Simulation summary

Task: estimate the HSE06 result for Co in an interstitial position (Co<sub>i</sub>) in monoclinic hafnium(IV) oxide (charge +2, spin 1/2, about Ci symmetry, nucleus: O with 1 Co at 1.89 Å and 3 Hf at 2.15 to 2.22 Å, 1.89 Å from the atom with the most spin, mean of 2 alike).
Answer: isotropic ¹⁷O hyperfine coupling a 0.78 MHz, axial ¹⁷O hyperfine coupling b (A∥ = a + 2b) 2.00 MHz, quadrupole coupling eQVzz/h of ¹⁷O -3.68 MHz, field-gradient asymmetry η 0.76, net spin on the atom (in its Voronoi cell) -0.018 electrons and net p spin on the atom (in its PAW sphere) -0.017 electrons